r2SCAN meta-GGA gives an O atom (bonded to 1 In and 2 Zn; 3.83 Å from the defect) at interstitial H (charge +1; as a hydroxyl; nearest metals Ga at 2.5 Å, In at 2.7 Å, In at 2.7 Å, In at 2.8 Å and Zn at 3.1 Å) in InGaZnO₄ in a low-density amorphous state at 5.53 g/cm³ (remark: such values missed their lab check; a learned potential made the glass) a ¹⁷O quadrupolar coupling constant C_Q of 4.47 MHz and an asymmetry η_Q of the quadrupole coupling tensor of 0.39.

HSE06 on r²SCAN geometries predicts that an O atom (bonded to 2 In, 1 Ga and 1 Zn; 3.46 Å from the defect) at an O vacancy (charge 0; the missing O was bonded to 3 In; nearest metals In at 1.9 Å, In at 1.9 Å, In at 2.0 Å, Ga at 3.5 Å and In at 3.8 Å) in amorphous mixed oxide of indium, gallium and zinc in the atomic proportions 3:1:1 (remark: such values missed their lab check; a learned potential made the glass) has a ¹⁷O quadrupolar coupling constant C_Q of 3.14 MHz.

LAK on r²SCAN geometries predicts that an O atom (bonded to 2 Ga and 2 Zn; 2.56 Å from the defect) at an O vacancy holding one H (charge +1; as H on metal; the missing O was bonded to 3 Ga; nearest metals Ga at 1.8 Å, Ga at 2.0 Å, Ga at 2.2 Å, Ga at 3.1 Å and Zn at 3.1 Å) in amorphous In-Ga-Zn oxide (In:Ga:Zn = 1:4:1) (remark: such values missed their lab check; a learned potential made the glass) has a ¹⁷O quadrupolar coupling constant C_Q of -2.31 MHz.

r2SCAN meta-GGA gives an O atom (bonded to 1 In and 2 Ga at 1.85 to 2.20 Å) in amorphous mixed oxide of indium, gallium and zinc in the atomic proportions 3:2:1 (pristine structure from quench run 2) (remark: such values missed their lab check; a learned potential made the glass) a ¹⁷O quadrupolar coupling constant C_Q of 6.05 MHz and an asymmetry η_Q of the quadrupole coupling tensor of 0.26.

HSE06 on r²SCAN geometries predicts that an O atom (bonded to 1 Ga and 2 Zn at 1.85 to 2.00 Å) in amorphous mixed oxide of indium, gallium and zinc in the atomic proportions 2:1:1 (pristine structure from quench run 2) (remark: such values missed their lab check; a learned potential made the glass) has a ¹⁷O quadrupolar coupling constant C_Q of 5.92 MHz.

LAK on r²SCAN geometries predicts that an O atom (neighbours Ga at 1.91 Å (which has 4 O), Zn at 2.04 Å (4 O), In at 2.14 Å (5 O), In at 2.21 Å (6 O); 3.8 Å from the defect) at an O vacancy (charge +2; the missing O was bonded to 2 In, 1 Ga and 1 Zn; nearest metals Ga at 2.3 Å, In at 2.3 Å, In at 2.5 Å, Zn at 2.7 Å and In at 3.6 Å) in amorphous mixed oxide of indium, gallium and zinc in the atomic proportions 4:1:1 (remark: such values missed their lab check; a learned potential made the glass; includes a lasting rearrangement of the glass) has a ¹⁷O quadrupolar coupling constant C_Q of 1.82 MHz and an asymmetry η_Q of the quadrupole coupling tensor of 0.64.

r2SCAN meta-GGA predicts that an O atom (bonded to 2 In, 1 Ga and 1 Zn; 3.81 Å from the defect) at an O vacancy (charge 0; the missing O was bonded to 3 In and 1 Zn; nearest metals Zn at 1.8 Å, In at 2.1 Å, In at 2.6 Å, In at 2.7 Å and Ga at 3.1 Å) in amorphous mixed oxide of indium, gallium and zinc in the atomic proportions 4:2:3 (remark: such values missed their lab check; a learned potential made the glass) has a ¹⁷O quadrupolar coupling constant C_Q of 1.51 MHz and an asymmetry η_Q of the quadrupole coupling tensor of 0.49.

LAK on r²SCAN geometries gives an O atom (bonded to 1 In and 2 Ga; 3.95 Å from the defect) at an O vacancy holding two H (charge +2; as one H on metal and a hydroxyl; the missing O was bonded to 1 In and 3 Ga; nearest metals Ga at 1.9 Å, Ga at 2.2 Å, Ga at 2.3 Å, In at 2.5 Å and Ga at 3.6 Å) in a-In-Ga-O (cation ratio In:Ga = 1:5) (remark: such values missed their lab check; a learned potential made the glass) a ¹⁷O quadrupolar coupling constant C_Q of 3.92 MHz.

HSE06 on r²SCAN geometries predicts that an O atom (bonded to 2 In and 1 Zn; to 3 In and 1 Zn without the defect; 1.55 Å from the defect) at interstitial H (charge +1; as a hydroxyl; nearest metals Zn at 2.4 Å, Zn at 2.5 Å, Zn at 2.5 Å, Zn at 2.5 Å and In at 2.6 Å) in a-In-Zn-O (cation ratio In:Zn = 1:3) (remark: such values missed their lab check; a learned potential made the glass) has a ¹⁷O quadrupolar coupling constant C_Q of 3.56 MHz.

HSE06 on r²SCAN geometries gives an O atom (bonded to 1 In, 1 Ga and 1 Zn; to 1 In, 2 Ga and 1 Zn without the defect; 3.97 Å from the defect) at interstitial H (charge -1; as a hydroxyl; nearest metals Ga at 2.4 Å, Zn at 2.5 Å, Zn at 2.6 Å, Ga at 2.8 Å and Ga at 3.0 Å) in amorphous In-Ga-Zn oxide (In:Ga:Zn = 1:1:4) (remark: such values missed their lab check; a learned potential made the glass; it may ionize in a larger cell; metals trap two of the electrons, and in HSE06 such forms are almost never as stable as charge +1) a ¹⁷O quadrupolar coupling constant C_Q of 4.03 MHz.

HSE06 on r²SCAN geometries predicts that an O atom (bonded to 3 In; 3.11 Å from the defect) at an O vacancy holding one H (charge -1; as H on metal; the missing O was bonded to 2 In and 1 Ga; nearest metals In at 1.8 Å, In at 2.1 Å, Ga at 2.1 Å, In at 3.7 Å and Ga at 3.7 Å) in a-In-Ga-O (cation ratio In:Ga = 1:1) (remark: such values missed their lab check; a learned potential made the glass; metals trap two of the electrons, and in HSE06 such forms are almost never as stable as charge +1) has a ¹⁷O quadrupolar coupling constant C_Q of 5.85 MHz.

r2SCAN meta-GGA predicts that an O atom (bonded to 3 In; 3.80 Å from the defect) at interstitial H (charge +1; as a hydroxyl; nearest metals In at 2.5 Å, In at 2.6 Å, Ga at 2.6 Å, In at 2.6 Å and In at 2.7 Å) in a-In-Ga-O (cation ratio In:Ga = 2:1) (remark: such values missed their lab check; a learned potential made the glass; the sign means little, as η is near 1) has a ¹⁷O quadrupolar coupling constant C_Q of -1.82 MHz and an asymmetry η_Q of the quadrupole coupling tensor of 0.96.

r2SCAN meta-GGA predicts that an O atom (bonded to 1 In and 3 Zn at 2.00 to 2.16 Å) in a-In-Zn-O (cation ratio In:Zn = 1:5) (pristine structure from quench run 1) (remark: such values missed their lab check; a learned potential made the glass) has a ¹⁷O quadrupolar coupling constant C_Q of 1.98 MHz and an asymmetry η_Q of the quadrupole coupling tensor of 0.60.

HSE06 on r²SCAN geometries gives an O atom (bonded to 2 In and 2 Zn at 2.02 to 2.36 Å) in amorphous mixed oxide of indium, gallium and zinc in the atomic proportions 5:1:6 (pristine structure from quench run 4) (remark: such values missed their lab check; a learned potential made the glass; the sign means little, as η is near 1) a ¹⁷O quadrupolar coupling constant C_Q of 2.65 MHz.

HSE06 on r²SCAN geometries predicts that an O atom (bonded to 2 In, 1 Ga and 1 Zn; 3.84 Å from the defect) at an O vacancy (charge +2; the missing O was bonded to 3 In and 1 Ga; nearest metals Ga at 2.2 Å, In at 2.3 Å, In at 2.4 Å, In at 2.5 Å and Zn at 3.2 Å) in amorphous mixed oxide of indium, gallium and zinc in the atomic proportions 3:1:2 (remark: such values missed their lab check; a learned potential made the glass) has a ¹⁷O quadrupolar coupling constant C_Q of -2.19 MHz.

r2SCAN meta-GGA predicts that an O atom (bonded to 3 In; 2.90 Å from the defect) at interstitial H (charge +1; as a hydroxyl; nearest metals Zn at 2.4 Å, In at 2.7 Å, In at 2.9 Å, In at 2.9 Å and In at 2.9 Å) in amorphous In-Ga-Zn oxide (In:Ga:Zn = 5:1:3) (remark: such values missed their lab check; a learned potential made the glass; includes a lasting rearrangement of the glass) has a ¹⁷O quadrupolar coupling constant C_Q of 5.72 MHz and an asymmetry η_Q of the quadrupole coupling tensor of 0.43.

r2SCAN meta-GGA predicts that an O atom (bonded to 3 In and 1 Zn; 3.49 Å from the defect) at an O vacancy (charge +2; the missing O was bonded to 4 In and 1 Zn; nearest metals Zn at 2.2 Å, In at 2.5 Å, In at 2.6 Å, In at 2.7 Å and In at 2.8 Å) in a-In-Zn-O (cation ratio In:Zn = 5:1) (remark: such values missed their lab check; a learned potential made the glass) has a ¹⁷O quadrupolar coupling constant C_Q of -3.17 MHz and an asymmetry η_Q of the quadrupole coupling tensor of 0.67.

r2SCAN meta-GGA gives an O atom (bonded to 2 In and 1 Zn; 3.53 Å from the defect) at interstitial H (charge +1; as a hydroxyl; nearest metals In at 2.6 Å, Zn at 2.7 Å, In at 2.7 Å, In at 2.7 Å and In at 2.8 Å) in amorphous mixed oxide of indium, gallium and zinc in the atomic proportions 2:1:2 (remark: such values missed their lab check; a learned potential made the glass) a ¹⁷O quadrupolar coupling constant C_Q of 4.91 MHz and an asymmetry η_Q of the quadrupole coupling tensor of 0.38.

r²SCAN with semicore states predicts that an O atom (bonded to 1 In, 1 Ga and 1 Zn at 1.82 to 2.17 Å) in amorphous mixed oxide of indium, gallium and zinc in the atomic proportions 1:3:6 (pristine structure from quench run 1) (remark: such values missed their lab check; a learned potential made the glass) has a ¹⁷O quadrupolar coupling constant C_Q of 4.87 MHz.

HSE06 on r²SCAN geometries predicts that an O atom (bonded to 3 Ga and 1 Zn at 1.85 to 2.34 Å) in amorphous In-Ga-Zn oxide (In:Ga:Zn = 1:3:2) (defect-free, quenched sample 1) (remark: such values missed their lab check; a learned potential made the glass) has a ¹⁷O quadrupolar coupling constant C_Q of -3.98 MHz.

r2SCAN meta-GGA predicts that an O atom (bonded to 4 Zn; 2.47 Å from the defect) at interstitial H (charge +1; as a hydroxyl; nearest metals Zn at 2.3 Å, Zn at 2.4 Å, Zn at 2.5 Å, Zn at 2.7 Å and Zn at 2.7 Å) in amorphous Ga-Zn oxide (Ga:Zn = 1:5) (remark: such values missed their lab check; a learned potential made the glass; includes a lasting rearrangement of the glass) has a ¹⁷O quadrupolar coupling constant C_Q of -2.04 MHz and an asymmetry η_Q of the quadrupole coupling tensor of 0.86.

r2SCAN meta-GGA predicts that an O atom (bonded to 4 In at 2.14 to 2.25 Å) in a-In-Zn-O (cation ratio In:Zn = 2:1) (pristine structure from quench run 2) (remark: such values missed their lab check; a learned potential made the glass) has a ¹⁷O quadrupolar coupling constant C_Q of -1.85 MHz and an asymmetry η_Q of the quadrupole coupling tensor of 0.24.

LAK on r²SCAN geometries predicts that an O atom (bonded to 1 Ga and 2 Zn; 3.86 Å from the defect) at an O vacancy holding two H (charge +2; as one H on metal and a hydroxyl; the missing O was bonded to 2 In and 2 Zn; nearest metals Zn at 1.8 Å, In at 2.1 Å, In at 2.4 Å, Zn at 3.0 Å and Ga at 3.4 Å) in amorphous mixed oxide of indium, gallium and zinc in the atomic proportions 1:1:2 (remark: such values missed their lab check; a learned potential made the glass) has a ¹⁷O quadrupolar coupling constant C_Q of 4.20 MHz.

LAK on r²SCAN geometries predicts that an O atom (bonded to 3 Ga; 3.15 Å from the defect) at an O vacancy (charge 0; the missing O was bonded to 3 Ga; nearest metals Ga at 1.1 Å, Ga at 1.7 Å, Ga at 2.6 Å, Ga at 3.1 Å and Ga at 3.5 Å) in Ga₂O₃ (amorphous) (remark: such values missed their lab check; a learned potential made the glass) has a ¹⁷O quadrupolar coupling constant C_Q of 5.85 MHz.